Simulation summary

We ran RPBE at r2SCAN's lattice on H in an interstitial position (H_i) in Si-I (trigonal C_3v center, charge q = -1) (remark: may depend on the cell's size and k-points) and found that its bond length H-Si (at the defect) is 1.727 Å.
When the Cl–H complex (Cl_C–H_i) in 4H-SiC (4H structure, charge state +1, defect point group C1) is calculated with HSE06 at r2SCAN's lattice, the bond length H-Si (at the defect) is 1.473 Å.